Compound & Symmetry & Functional & ΔHf [eV per atom] \\
\hline
strontium telluride & P63/mmc & PET-OMAD-S (machine-learned potential) & -1.68 \\